{"formula": "non-crystalline In–Ga–Zn oxide with [In]:[Ga]:[Zn] = 4:1:1", "case": "O atom (of those within 4 Å) whose 1s level changes most at an O vacancy holding one H (charge +1)", "xc": "HSE06 on r²SCAN geometries", "remark": "such values missed their lab check; a learned potential made the glass; some sites include a lasting rearrangement of the glass", "size of the quadrupole coupling C_Q of ¹⁷O (mean over 12 sites) [MHz]": 3.52, "size of the quadrupole coupling C_Q of ¹⁷O (lowest of 12 sites) [MHz]": 1.83, "size of the quadrupole coupling C_Q of ¹⁷O (highest of 12 sites) [MHz]": 5.65, "scatter (1σ) of the size of the quadrupole coupling C_Q of ¹⁷O (over 12 sites) [MHz]": 1.24}
{"formula": "non-crystalline In–Ga–Zn oxide with [In]:[Ga]:[Zn] = 1:3:6", "case": "O atom (of those within 4 Å) whose 1s level changes most at interstitial H (charge -1)", "xc": "HSE06 on r²SCAN geometries", "remark": "such values missed their lab check; a learned potential made the glass; some sites include a lasting rearrangement of the glass; most sites probably have a lower form", "size of the quadrupole coupling C_Q of ¹⁷O (mean over 16 sites) [MHz]": 4.01, "size of the quadrupole coupling C_Q of ¹⁷O (lowest of 16 sites) [MHz]": 2.31, "size of the quadrupole coupling C_Q of ¹⁷O (highest of 16 sites) [MHz]": 5.59, "scatter (1σ) of the size of the quadrupole coupling C_Q of ¹⁷O (over 16 sites) [MHz]": 1.07, "size of the quadrupole coupling C_Q of ¹⁷O (mean over the 3 sites where it's bonded to 2 Ga and 1 Zn) [MHz]": 4.93, "size of the quadrupole coupling C_Q of ¹⁷O (mean over the 5 sites where it's bonded to 1 Ga and 2 Zn) [MHz]": 4.10}
{"formula": "amorphous In-Zn-O with In:Zn = 1:1", "case": "hydroxyl's O at an O vacancy holding two H (charge +2)", "xc": "HSE06 on r²SCAN geometries", "remark": "such values missed their lab check; a learned potential made the glass; some sites aren't minima in HSE06", "size of the quadrupole coupling C_Q of ¹⁷O (mean over 4 sites) [MHz]": 5.07, "size of the quadrupole coupling C_Q of ¹⁷O (lowest of 4 sites) [MHz]": 4.04, "size of the quadrupole coupling C_Q of ¹⁷O (highest of 4 sites) [MHz]": 5.85, "scatter (1σ) of the size of the quadrupole coupling C_Q of ¹⁷O (over 4 sites) [MHz]": 0.82}
{"formula": "amorphous In-Ga-Zn oxide (In:Ga:Zn = 5:1:3)", "case": "hydroxyl's O at interstitial H (charge +1)", "xc": "HSE06 on r²SCAN geometries", "remark": "such values missed their lab check; a learned potential made the glass; some sites aren't minima in HSE06; some sites include a lasting rearrangement of the glass", "size of the quadrupole coupling C_Q of ¹⁷O (mean over 16 sites) [MHz]": 5.12, "size of the quadrupole coupling C_Q of ¹⁷O (lowest of 16 sites) [MHz]": 3.71, "size of the quadrupole coupling C_Q of ¹⁷O (highest of 16 sites) [MHz]": 7.22, "scatter (1σ) of the size of the quadrupole coupling C_Q of ¹⁷O (over 16 sites) [MHz]": 1.12, "size of the quadrupole coupling C_Q of ¹⁷O (mean over the 6 sites where it's bonded to 2 In and 1 Zn) [MHz]": 5.30, "size of the quadrupole coupling C_Q of ¹⁷O (mean over the 5 sites where it's bonded to 3 In) [MHz]": 4.82}
{"formula": "amorphous Ga-Zn-O with Ga:Zn = 2:1", "case": "O atom (of those within 4 Å) whose 1s level changes most at an O vacancy (charge 0)", "xc": "HSE06 on r²SCAN geometries", "remark": "such values missed their lab check; a learned potential made the glass; some sites include a lasting rearrangement of the glass", "size of the quadrupole coupling C_Q of ¹⁷O (mean over 6 sites) [MHz]": 5.02, "size of the quadrupole coupling C_Q of ¹⁷O (lowest of 6 sites) [MHz]": 3.83, "size of the quadrupole coupling C_Q of ¹⁷O (highest of 6 sites) [MHz]": 6.19, "scatter (1σ) of the size of the quadrupole coupling C_Q of ¹⁷O (over 6 sites) [MHz]": 0.77}
{"formula": "reduced-density amorphous InGaZnO4 (ρ = 4.75 g cm⁻³)", "case": "O atom (of those within 4 Å) whose 1s level changes most at interstitial H (charge -1)", "xc": "LAK on r²SCAN geometries", "remark": "such values missed their lab check; a learned potential made the glass; some sites aren't minima in HSE06; some sites include a lasting rearrangement of the glass; most sites probably have a lower form", "size of the quadrupole coupling C_Q of ¹⁷O (mean over 32 sites) [MHz]": 3.81, "size of the quadrupole coupling C_Q of ¹⁷O (lowest of 32 sites) [MHz]": 1.67, "size of the quadrupole coupling C_Q of ¹⁷O (highest of 32 sites) [MHz]": 5.77, "scatter (1σ) of the size of the quadrupole coupling C_Q of ¹⁷O (over 32 sites) [MHz]": 1.06, "size of the quadrupole coupling C_Q of ¹⁷O (mean over the 3 sites where it's bonded to 2 Ga and 1 Zn) [MHz]": 5.04, "size of the quadrupole coupling C_Q of ¹⁷O (mean over the 3 sites where it's bonded to 2 In and 1 Ga) [MHz]": 4.59}
{"formula": "amorphous In-Ga-Zn oxide (In:Ga:Zn = 2:1:3)", "case": "hydroxyl's O at interstitial H (charge -1; with two electrons trapped on metals)", "xc": "HSE06 on r²SCAN geometries", "remark": "such values missed their lab check; a learned potential made the glass; most sites may ionize in a larger cell; most sites include a lasting rearrangement of the glass; most sites are probably less stable than at charge +1", "size of the quadrupole coupling C_Q of ¹⁷O (mean over 8 sites) [MHz]": 4.32, "size of the quadrupole coupling C_Q of ¹⁷O (lowest of 8 sites) [MHz]": 1.45, "size of the quadrupole coupling C_Q of ¹⁷O (highest of 8 sites) [MHz]": 6.64, "scatter (1σ) of the size of the quadrupole coupling C_Q of ¹⁷O (over 8 sites) [MHz]": 1.90}
{"formula": "non-crystalline In–Ga–Zn oxide with [In]:[Ga]:[Zn] = 2:1:2", "case": "hydroxyl's O at interstitial H (charge +1)", "xc": "LAK on r²SCAN geometries", "remark": "such values missed their lab check; a learned potential made the glass; some sites aren't minima in HSE06; some sites include a lasting rearrangement of the glass", "size of the quadrupole coupling C_Q of ¹⁷O (mean over 14 sites) [MHz]": 5.19, "size of the quadrupole coupling C_Q of ¹⁷O (lowest of 14 sites) [MHz]": 3.58, "size of the quadrupole coupling C_Q of ¹⁷O (highest of 14 sites) [MHz]": 6.98, "scatter (1σ) of the size of the quadrupole coupling C_Q of ¹⁷O (over 14 sites) [MHz]": 0.84, "size of the quadrupole coupling C_Q of ¹⁷O (mean over the 3 sites where it's bonded to 2 In and 1 Zn) [MHz]": 4.66, "size of the quadrupole coupling C_Q of ¹⁷O (mean over the 3 sites where it's bonded to 1 In and 1 Zn) [MHz]": 5.34}